First-principles data

## Ag2CrF8 [P-1]
HSE06 results
calculated minimum direct band gap: 1.94 eV

## Ag2BeS4Si [I-4]
HSE06 results
calculated minimum direct band gap: 3.53 eV
density: 4.12 g/cm^3
energy relative to the most stable decomposition products: 0 meV/atom